Computed values

At the MACE-MPA-0 (machine-learned potential) level, cubic VOs2Al (space group Fm-3m) shows a formation energy of -0.47 eV atom⁻¹.